When a film, in (100) orientation, of RuCoSi₂ (about 9 Å thick, with Pd for the outermost Ru) is calculated with DFT-PBE, the density of states within about 0.2 eV of the Fermi level is 0.627 states/eV per atom, the spin polarisation near the Fermi level is 2.93 % and the largest spin moment on one atom is 0.487 μB. We ran PBEsol+D3(BJ) on a 2D slab of MgCdHg₂Br₈ and found that its energy of mixing from CdHgBr4 and MgHgBr4 as such sheets is 0.863 meV/atom. We ran EAM (force field) on the Ag (111) surface (9.6 Å film) and found that its surface energy is 0.62 J/m². Experiment gives Ag (Fm-3m) a mean surface energy of 1.14 J/m². When the V_{Ge}⁰ defect (site 1 of 2) in SnGe₂SiO₈ [Cmm2, No. 35] (24-atom cell) is calculated with DFT (LDA) (remark: doubtful: the moment doesn't fit the electron count, so bands are partly filled on this k-mesh), the net spin moment of the cell is 3.477 μB and the largest spin moment on one atom is 0.415 μB.